Crystal  Space group  Case  Theory  Remark  Result
Mg$_{2}$AuAg  P4/mmm  -  DFT-HSE06  doubtful: it includes the strain energy of another functional's geometry  energy relative to the Fm-3m structure 15.83 meV/atom
PtNiAl2  P4/mmm  -  RPA@r2SCAN  -  energy relative to the Fm-3m structure 32.07 meV/atom
Au$_{2}$Si  Cmc2$_{1}$  -  optB88-vdW  doubtful: it includes the strain energy of another functional's geometry  energy relative to the Fm-3m structure 14.32 meV/atom
Y$_{2}$ZnAl  Imm2  -  DFT-PBEsol  -  energy relative to the Fm-3m structure 71.44 meV/atom; Poisson's ratio (Hill average) 0.301; longitudinal speed of sound in a polycrystal 4.472 km/s; transverse speed of sound in a polycrystal 2.386 km/s; elastic Debye temperature 282.0 K
Ba$_{2}$AuAs  R3m  -  SCAN  doubtful: it includes the strain energy of another functional's geometry  energy relative to the Fm-3m structure 66.90 meV/atom
Li$_{2}$O  P4$_{2}$/mnm  starting from orthorhombic Pnnm  DFT-PBEsol  -  energy relative to the Fm-3m structure 63.28 meV/atom
HfPd$_{2}$Al  P6$_{3}$/mmc  -  DFT (LDA)  doubtful: it includes the strain energy of another functional's geometry  energy relative to the Fm-3m structure -11.07 meV/atom
IrGe$_{2}$  P6/mmm  -  rVV10  doubtful: it includes the strain energy of another functional's geometry  energy relative to the Fm-3m structure 720.7 meV/atom
Mg$_{2}$Ge  P$\bar{6}$2m  -  PET-OMAD-S (machine-learned potential)  -  energy relative to the Fm-3m structure 46.84 meV/atom
MgNi2In  P63/mmc  -  WC  doubtful: it includes the strain energy of another functional's geometry  energy relative to the Fm-3m structure 27.07 meV/atom